Simulation summary

scheelite-type LuVO4 [I41/a], -1.2% biaxial strain in the (110) plane by r2SCAN → lattice constant c 10.87 Å, density 7.133 g/cm³, mean distance to the nearest neighbour 1.821 Å, shortest distance from V to its first shell of neighbours 1.721 Å, longest distance from V to its first shell of neighbours 1.734 Å, strain normal to the (110) plane 1.209 % [expt.: LuVO4 (zircon-type, I41/amd): density = 6.266 g/cm³ (single crystal, 296 K, X-ray density, single-crystal X-ray diffraction)]
CaCuAsF [No. 129], +0.5% uniaxial strain along [100] by r2SCAN → lattice constant c 9.058 Å, density 5.015 g/cm³, mean distance to the nearest neighbour 2.382 Å, shortest distance from Ca to its first shell of neighbours 2.316 Å, longest distance from Ca to its first shell of neighbours 2.322 Å, mean transverse strain -0.189 %